Within r2SCAN+rVV10, tetragonal In (101) on cubic CdF2 (111) (remark: this method failed a lab check: work of separation) is found to have an ideal work of separation of 0.554 J/m². rhombohedral TlSbTe2 (10-14) on cubic InAs (110) was studied in r2SCAN+rVV10, where its ideal work of separation equals 0.672 J/m², its smallest cross-interface atomic separation equals 2.79 Å and its interfacial dipole energy equals -0.513 eV. BeTe (001) covered by Os was studied in DFT-r2SCAN, where its interface energy per unit area equals 2.39 J/m². cubic Mg2Ge (110) on rhombohedral RbLaO2 (10-14) was studied in r2SCAN+rVV10, where its ideal work of separation equals 0.839 J/m², its smallest cross-interface atomic separation equals 1.95 Å and its interfacial dipole energy equals 2.74 eV.